| formula | space group | system | experiment | theory | result |
|---|---|---|---|---|---|
| BeSe | P63/mmc | - | BeSe (F-43m): bulk modulus = 92.2 GPa | r2SCAN+rVV10 | bulk modulus B0 94 GPa |
| VLiO3 | P2_1 | - | - | r2SCAN meta-GGA | volume per atom 13.9 Å3/atom |
| Cs2NiGeO4 | Pca21 | - | - | r2SCAN+U | D_calc 5.32 g/cm3; energy above the convex hull of competing phases 87 meV atom⁻¹ |
| monoclinic VLaO4 | - | - | - | AMSET (on r2SCAN's bands) | photodiode electron mobility μn 1.0 cm²/(V s); photodiode hole mobility μh 1.3 cm²/(V s) |
| FeCoP2 | P21/m | - | - | r2SCAN+DMFT at 600 K with no U on the anions and a fixed double counting, paramagnetic, from the conductivity under 0.5 eV | ħω_p (DMFT, σ(ω) integrated from 0 to 0.5 eV) 3.08 eV |
| ordered TcGa0.5Al0.5Ge0.5Si0.5 | P4mm | - | - | HSEsol | static k value 41.4 |
| Sn2TlBr5 | I4/mcm | carriers: holes | - | HSE06 hybrid DFT | smallest eigenvalue of the HSE06 hole effective mass tensor 1.94 m0; HSE06-calculated hole mass mh along the highest-mass direction 2.10 m0; m*_DOS,h (HSE06) 5.55 m0; assured hole density-of-states effective mass (HSE06) 5.55 m0; valence band complexity factor Nv*K* from HSE06 4.5; assured hole Fermi surface complexity factor (HSE06) 4.5 |
| WO2 | P2_12_12_1 | temperature: 300, grain: 50 | - | Boltzmann equation in r2SCAN+U | average frequency-normalised phonon broadening at room temperature from r2SCAN+U Boltzmann transport calculations 0.50 %; proportion of κ_lat due to intermode phonon tunnelling at room temperature (Boltzmann transport, r²SCAN+U) 2.21 % |